Calculated properties

formula & space group & system & method & remark & result \\
\hline
BaLa$_3$Ag$_4$ & P4/mmm, tetragonal & neutral silver monovacancy (V$_{\mathrm{Ag}}$), 32-atom host supercell, chemical potentials taken from the elemental phases & WC & doubtful: it includes the strain energy of another functional's geometry & formation enthalpy 1.15 eV \\
GaAl$_4$N$_5$(100) surface & I$\bar{4}$, tetragonal & 13.9-Å-thick slab & PBEsol & - & surface formation energy 4.12 J m-2 \\
Zn$_6$S$_5$Te(100) surface & C2, monoclinic & 5.8-Å-thick slab & LDA & - & ionization energy 5.67 eV \\
PdPt$_6$ & C2/m, monoclinic & - & SCAN+rVV10 & doubtful: it includes the strain energy of another functional's geometry & enthalpy of formation -0.02 eV per atom \\
CaZrIr2 & P4/mmm & (110) surface, 11.4 Å film & HSE06 & - & calculated E$_{gap}$ 0.00 eV \\
Cs$_2$LiCdF$_6$ & Fm$\bar{3}$m, cubic & - & PBEsol & - & arithmetic mean of the Voigt and Reuss shear moduli 12.48 GPa; isotropic Young's modulus in the Voigt–Reuss–Hill (VRH) scheme 33.88 GPa; c$_{11}$ 45.89 GPa; c$_{12}$ 36.46 GPa; c$_{44}$ 23.37 GPa; ω$_{max}$(Γ) of the simulation cell 337.3 1/cm \\
HfGeSi$_2$O$_8$(010) surface & Cmm2, orthorhombic & 9.5-Å-thick slab & HISS & - & ionization energy 8.72 eV \\
Pd$_2$P & P31m, trigonal & - & LDA & - & D(E) averaged from about 0.4 eV below to about 0.4 eV above E$_F$ 0.522 states/eV per atom \\
Ba$_4$Mg$_5$La(110) surface & P4/mmm, tetragonal & 8.9-Å-thick slab & SOGGA & doubtful: it includes the strain energy of another functional's geometry & surface formation energy 0.55 J m-2 \\
ScIn2Ga2N5 & Cm & - & LDA & doubtful & hole effective mass m$_h$* harmonically averaged over directions 0.506 mₑ \\
Al$_6$PAs$_5$(100) surface & C2, monoclinic & 17.9-Å-thick slab & LDA & doubtful: it includes the strain energy of another functional's geometry & surface formation energy 0.91 J m-2 \\
CuHg$_2$InS$_4$ & Pmn2$_1$, orthorhombic & lead substitutional on copper (Pb$_{\mathrm{Cu}}$), substituted fraction x = 1/4 & PBEsol & - & ΔE$_{sub}$ 1.05 eV \\
In$_2$TiF$_6$(010) surface & C2/m, monoclinic & 3.8-Å-thick slab & r2SCAN & - & E$_{vac}$ − E$_{CBM}$ 4.11 eV \\
CeRuSi$_3$ & I4mm, tetragonal & palladium substitutional on ruthenium (Pd$_{\mathrm{Ru}}$), substituted fraction x = 1/5 & r2SCAN & - & D(E) averaged from about 0.4 eV below to about 0.4 eV above E$_F$ 1.429 states/eV per atom \\
Sc$_5$Se$_4$S & Immm, orthorhombic & - & PET-MAD-S 1.6 (machine-learned potential) & - & mean atomic volume 19.8 Å^3/atom \\
Ti5Si3 & P63/mcm & Bi substituting for Si, 1 in 18 & HSE06 & - & D(E) averaged from about 0.4 eV below to about 0.4 eV above E$_F$ 0.428 states/eV per atom \\